Simulation summary

compound	space group	case	theory	result
MgHg2ZnSe4	R3m	+2.4% uniaxial strain along [0001], other dimensions held	r2SCAN	average nearest-neighbor distance 2.580 Å; minimum distance from Mg to its nearest neighbors 2.591 Å; maximum first-shell bond length around magnesium 2.611 Å
trigonal RbNaPH	P3m1, No. 156	cell parameters taken from KNaPH	r2SCAN	average nearest-neighbor distance 2.172 Å; mean Rb-site bond distance (CN = 3) 2.954 Å
tetragonal MgAs₂	I4₁22, No. 98	applied [110]–[001] shear of +3.6%	r2SCAN	average nearest-neighbor distance 2.524 Å; minimum distance from Mg to its nearest neighbors 2.644 Å; maximum first-shell bond length around magnesium 2.691 Å
monoclinic Nb₃Si₅As	C2, No. 5	cell parameters taken from Nb₃Ge₅As	r2SCAN	average nearest-neighbor distance 2.627 Å; mean Si-site bond distance (CN = 10) 2.796 Å
trigonal Ga₅AlN₂P₄	P3m1, No. 156	cell parameters taken from Ga₅AlN₂As₄	r2SCAN	average nearest-neighbor distance 2.216 Å; mean P-site bond distance (CN = 4) 2.370 Å
tetragonal Ir₆SiGe	I-42m, No. 121	+2.25% strain along [001], no Poisson relaxation	r2SCAN	average nearest-neighbor distance 2.504 Å; minimum distance from Si to its nearest neighbors 2.452 Å; maximum first-shell bond length around silicon 2.632 Å
rhombohedral Al₂PAs	R-3m, No. 166	cell parameters taken from Ga₂PAs	r2SCAN	average nearest-neighbor distance 2.366 Å; mean Al-site bond distance (CN = 4) 2.445 Å
monoclinic Cu₂HgSiSeS₂Te	Cm, No. 8	-1.5% strain along [100], no Poisson relaxation	HSE06	average nearest-neighbor distance 2.308 Å; minimum distance from Se to its nearest neighbors 2.287 Å; maximum first-shell bond length around selenium 2.599 Å
tetragonal TiAu₄	I4/m, No. 87	(110) in-plane biaxial strain of +2.4%, no out-of-plane cell relaxation	r2SCAN	average nearest-neighbor distance 2.845 Å; minimum distance from Au to its nearest neighbors 2.837 Å; maximum first-shell bond length around gold 3.137 Å
Bi2O2S	P-3m1	+2% biaxial strain in the (0001) plane, other dimensions held	HSE06	average nearest-neighbor distance 2.438 Å; minimum distance from Bi to its nearest neighbors 2.296 Å; maximum first-shell bond length around bismuth 2.423 Å
tetragonal YCu₄Zn₂	I4/mmm, No. 139	(001) in-plane biaxial strain of +2.25%, no out-of-plane cell relaxation	r2SCAN	average nearest-neighbor distance 2.529 Å; minimum distance from Y to its nearest neighbors 2.875 Å; maximum first-shell bond length around yttrium 3.028 Å
tetragonal NiAl₄Ga	P4/mmm, No. 123	cell parameters taken from NiAl₄Si	r2SCAN	average nearest-neighbor distance 2.456 Å; mean Ga-site bond distance (CN = 8) 2.605 Å
CdI2-type silicon disulfide	-	+1% strain along [11-20], no Poisson relaxation	r2SCAN+D3(BJ)	average nearest-neighbor distance 2.296 Å; minimum distance from Si to its nearest neighbors 2.296 Å; maximum first-shell bond length around silicon 2.310 Å
monoclinic Sr₂CaPbTe₄	P2/m, No. 10	+1.5% strain along [001], no Poisson relaxation	r2SCAN	average nearest-neighbor distance 3.283 Å; minimum distance from Pb to its nearest neighbors 3.284 Å; maximum first-shell bond length around lead 3.308 Å
Cu3PS4	Pmn21	-1.5% biaxial strain in the (010) plane, other dimensions held	r2SCAN	average nearest-neighbor distance 2.137 Å; minimum distance from S to its nearest neighbors 2.066 Å; maximum first-shell bond length around sulfur 2.289 Å
trigonal Hf₂TiS₂Se₄	P3m1, No. 156	(0001) in-plane biaxial strain of -4.5%, no out-of-plane cell relaxation	r2SCAN+D3(BJ)	average nearest-neighbor distance 2.549 Å; minimum distance from S to its nearest neighbors 2.506 Å; maximum first-shell bond length around sulfur 2.507 Å